Computed values

Crystal & Space group & Case & Functional & Remark & Result \\
\hline
C & Fd-3m & Mo on C's site, net spin 0 μB at charge +2 and 1 μB at charge +1 & DD-r2SCAN & - & mass-weighted lattice relaxation ΔQ between the +2 and +1 charge states 5.49 amu^½ Å; max. atomic displacement, +2/+1 0.53 Å \\
α-cristobalite SiO$_2$(101) with 4.9 single Si-OH groups per nm² & - & reaction O-H* + SiMe3(NC4H8) → O-SiMe3* + pyrrolidine (first ligand exchange), surface cell area 1.63 nm² & HSE06-D3(BJ)//r2SCAN+rVV10 & r2SCAN+rVV10 missed its lab check on barriers; a higher saddle may lie on the way; a lower path may exist & activation barrier relative to the adsorbed state 0.54 eV; apparent barrier referenced to separated reactants -0.57 eV \\